Simulation summary

| crystal | space group | theory | result |
|---|---|---|---|
| trigonal LaTiSbO6 | P312 | PBEsol, fully quasi-harmonic | mean linear thermal expansion at 300 K in the full quasi-harmonic approximation by PBEsol 6.4 10⁻⁶/K |
| monoclinic Sc3Zr5Co4Si8 | Pm | DFT (PBEsol) | mean linear thermal expansion at 300 K in the full quasi-harmonic approximation by PBEsol 8.2 10⁻⁶/K; share of the other modes' expansion at 300 K that stiffening modes cancel, by PBEsol 0.0 % |
| orthorhombic silver iodate | P212121 | DFT (PBEsol) | mean linear thermal expansion at 300 K in the full quasi-harmonic approximation by PBEsol 35.0 10⁻⁶/K; share of the other modes' expansion at 300 K that stiffening modes cancel, by PBEsol 3 % |
| monoclinic Ga2HfO4 | P2/m | PBEsol, fully quasi-harmonic | mean linear thermal expansion at 300 K in the full quasi-harmonic approximation by PBEsol 2.8 10⁻⁶/K |
| monoclinic sodium triborate | Cc | PBEsol, fully quasi-harmonic | mean linear thermal expansion at 300 K in the full quasi-harmonic approximation by PBEsol 17.1 10⁻⁶/K |
| rhombohedral TiVMoB7 | R-3m | DFT (PBEsol) | mean linear thermal expansion at 300 K in the full quasi-harmonic approximation by PBEsol 5.3 10⁻⁶/K; share of the other modes' expansion at 300 K that stiffening modes cancel, by PBEsol 0.0 % |
| Sc2Pt5In4 | P3m1 | PBEsol, fully quasi-harmonic | mean linear thermal expansion at 300 K in the full quasi-harmonic approximation by PBEsol 15.3 10⁻⁶/K |
| monoclinic ordered Li2Zr0.5Ti0.5N2 | P2 | DFT (PBEsol) | mean linear thermal expansion at 300 K in the full quasi-harmonic approximation by PBEsol 14.4 10⁻⁶/K; share of the other modes' expansion at 300 K that stiffening modes cancel, by PBEsol 2 % |
| VRuRhZn | P4/nmm | PBEsol, fully quasi-harmonic | mean linear thermal expansion at 300 K in the full quasi-harmonic approximation by PBEsol 8.5 10⁻⁶/K |
| rhombohedral LiScS2 | R-3m | PBEsol, fully quasi-harmonic | mean linear thermal expansion at 300 K in the full quasi-harmonic approximation by PBEsol 22.2 10⁻⁶/K |
| tetragonal RhHgPb | P4/mbm | PBEsol, fully quasi-harmonic | mean linear thermal expansion at 300 K in the full quasi-harmonic approximation by PBEsol 14.4 10⁻⁶/K |
| tetragonal RbSrBi | P4/nmm | DFT (PBEsol) | mean linear thermal expansion at 300 K in the full quasi-harmonic approximation by PBEsol 24.5 10⁻⁶/K; share of the positive part of the expansion at 300 K that modes with a negative Grüneisen parameter cancel, by PBEsol 0.0 % |
| NpCoB4 | Pbam | DFT (PBEsol) | mean linear thermal expansion at 300 K in the full quasi-harmonic approximation by PBEsol 6.2 10⁻⁶/K; share of the positive part of the expansion at 300 K that modes with a negative Grüneisen parameter cancel, by PBEsol 0.0 % |
| orthorhombic CsWSbO6 | Ima2 | PBEsol, fully quasi-harmonic | mean linear thermal expansion at 300 K in the full quasi-harmonic approximation by PBEsol 4.9 10⁻⁶/K |
| rhombohedral Rh4Pt2Al7 | R-3m | DFT (PBEsol) | mean linear thermal expansion at 300 K in the full quasi-harmonic approximation by PBEsol 9.5 10⁻⁶/K; share of the other modes' expansion at 300 K that stiffening modes cancel, by PBEsol 0.0 % |
| scheelite-type hafnium germanate | - | DFT (PBEsol) | mean linear thermal expansion at 300 K in the full quasi-harmonic approximation by PBEsol 5.0 10⁻⁶/K; share of the other modes' expansion at 300 K that stiffening modes cancel, by PBEsol 0.0 % |
| cubic PtZnGa | F-43m | DFT (PBEsol) | mean linear thermal expansion at 300 K in the full quasi-harmonic approximation by PBEsol 9.8 10⁻⁶/K; share of the other modes' expansion at 300 K that stiffening modes cancel, by PBEsol 14 % |
| VReTcP | I-4 | DFT (PBEsol) | mean linear thermal expansion at 300 K in the full quasi-harmonic approximation by PBEsol 6.7 10⁻⁶/K; share of the other modes' expansion at 300 K that stiffening modes cancel, by PBEsol 0.0 % |
| ScSbTe | P4/nmm | PBEsol, fully quasi-harmonic | mean linear thermal expansion at 300 K in the full quasi-harmonic approximation by PBEsol 15.4 10⁻⁶/K |
| rhombohedral BiMg2AlO6 | R3 | DFT (PBEsol) | mean linear thermal expansion at 300 K in the full quasi-harmonic approximation by PBEsol 8.5 10⁻⁶/K; share of the other modes' expansion at 300 K that stiffening modes cancel, by PBEsol 0.0 % |
| monoclinic ZnAu2RhO4 | P2/m | DFT (PBEsol) | mean linear thermal expansion at 300 K in the full quasi-harmonic approximation by PBEsol 8.8 10⁻⁶/K; share of the positive part of the expansion at 300 K that modes with a negative Grüneisen parameter cancel, by PBEsol 1 % |